Calculated properties

1. Bi8CrSb3S16Br4 (C2/m): HSE06 computed energy gap 0.97 eV
2. Ca8Ta11SbO38 (P2): r2SCANh computed SOC-corrected band gap 4.35 eV, theoretical density 6.39 g/cm^3, signed distance to the hull of all other phases (positive above) 118 meV atom⁻¹
3. Y16Rh15In (3 1 1) (Fm-3m): r²SCAN specific surface energy 1.44 J m-2
4. ordered Mg0.25Hg0.25Zn0.5S (I-42m): r²SCAN theoretical density 4.62 g/cm^3, signed distance to the hull of all other phases (positive above) 30 meV atom⁻¹, cohesive energy (E_coh) 3.04 eV/atom
5. HfFe31Pd32 (I4/mmm): r²SCAN magnetic moment 1.68 Bohr magnetons per atom
6. GaCrO3 (C2/c): r2SCAN+U computed lowest direct bandgap 3.20 eV
7. NbGe (2 1 0) (P2_13): PBEsol specific surface energy 2.07 J m-2
8. RbAg3Te2 (C2/m): HSE06 computed lowest direct bandgap 1.01 eV
9. PdSn2 (I4_1/acd): r²SCAN theoretical density 8.72 g/cm^3, signed distance to the hull of all other phases (positive above) 7 meV atom⁻¹, cohesive energy (E_coh) 3.87 eV/atom, total density of states (TDOS) at EF 0.34 per eV per atom
10. Zr2TcAu (Fm-3m): r²SCAN V/N 18.8 Å3/atom
11. Mg3Al2N4 (C2/c): r²SCAN ε_elec from r2SCAN 4.45
12. Ga4SnSb2Se (I-42m), silicon atom occupying an antimony lattice site (SiSb): a hydrogen-like model (on r2SCAN+rVV10's band mass) (remark: a hydrogen-like estimate) acceptor ionization energy ΔEA from the valence band edge 0.02 eV, trap depth of the deepest defect level, relative to the nearest band edge 0.02 eV
13. Hf3N2 (Immm): r²SCAN B0 215 GPa
14. ilmenite-type magnesium titanate (10-14): r2SCAN+U E_ads(H) on an anion 0.40 eV
15. BeCdSn2As4 (I-4): HSE06 computed energy gap 0.79 eV
16. HoCu2Ge2 (I4/mmm): r²SCAN theoretical density 8.82 g/cm^3, signed distance to the hull of all other phases (positive above) -32 meV atom⁻¹, total density of states (TDOS) at EF 0.21 per eV per atom
17. Sr3PtSb2 (Pnma): HSE06 computed lowest direct bandgap 0.40 eV, computed SOC-corrected band gap 0.39 eV
18. CsMg4P3 (P4/mmm): HSE06 computed lowest direct bandgap 2.10 eV, computed SOC-corrected band gap 2.02 eV
19. spinel MgRh2O4 (Fd-3m): DD-r2SCANH with spin-orbit coupling minimum direct energy gap less the fundamental gap with the dielectric-dependent hybrid DD-r²SCANH 0.00 eV
20. Ba3Ga4O9 (P-1): HSE06 with spin-orbit coupling where it matters, over all directions me* 0.39 m_e
21. Ag2CdGeTe3Se (Cm), nitrogen in an interstitial position (N_{i}): r2SCAN+rVV10, against HSE06's band edges acceptor ionization energy ΔEA from the valence band edge 0.62 eV, trap depth of the deepest defect level, relative to the nearest band edge 0.01 eV
22. half-Heusler TaRuSb (1 1 0): the study of adsorption in HSE06 (starting from r2SCAN+rVV10's structures) HSE06 adsorption energy of CO -2.34 eV
23. Na2LaGe4 (Immm): r²SCAN B0 41 GPa
24. hexagonal lanthana (P-3m1), manganese in an interstitial position (Mn_{i}): the study of a defect (r2SCAN, against HSE06's band edges) defect formation energy at mid-gap under the most favorable growth conditions 1.83 eV, interstitial E_f at EF = Eg/2 (elemental chemical potential) 1.83 eV
25. L12 Fe3Ge: r²SCAN mean formation energy of a set of vacancies 1.54 eV
26. Ni3V2O8 (Cmce): r2SCAN+U B0 142 GPa [expt.: bulk modulus = 139 GPa (kagome staircase, orthorhombic, 298 K, third-order Birch-Murnaghan fit, hydrostatic data up to 7.6 GPa, synchrotron powder XRD)]
27. Mn3Co4Al (I4/mmm): r²SCAN r.m.s. velocity on the Fermi surface 2.27 10⁵ m/s, ωp,a 2.44 eV, plasma frequency along the b axis 2.44 eV, c-axis plasma energy ħω_p 2.13 eV
28. Gd3Y13O24 (P1): r²SCAN (remark: the magnetic order is undecided) largest atomic magnetic moment 6.85 μ_B, saturation magnetic polarisation Js 0.14 T, E(lowest non-FM order) − E(FM) -2 meV per magnetic atom
29. Mg2CdS3 (0 1 0) (Fdd2): band alignment in G0W0 (on r2SCAN's bands) G₀W₀ ionisation potential (IP) 7.87 eV, depth of the G0W0 quasiparticle conduction band edge below the vacuum level 3.57 eV, G0W0 driving force for photocatalytic hydrogen evolution at pH 7 0.46 eV, depth of the G₀W₀ valence band maximum below the water oxidation level at pH 7 2.62 eV, lower of the G0W0 driving forces for HER and OER on the most stable facet at pH 7 0.46 eV
30. Ca5Ge3O (I4/mcm): r²SCAN magnetic moment 0.00 Bohr magnetons per atom
31. Ir7Sn4B3 (P6_3/m): r²SCAN elongation ratio of the Wulff shape 1.55, particle flatness (Wulff model) 1, Wulff area fraction of the main facet family 50.1 %, ⟨γ⟩_Wulff 1.55 J m-2, ΔEf (5 nm particle) -0.115 eV/atom, sphericity of the Wulff shape 0.93
32. chalcopyrite TlCuS2 (I-42d): HSE06 with spin-orbit coupling decrease in the HSE06 bandgap on including SOC 0.00 eV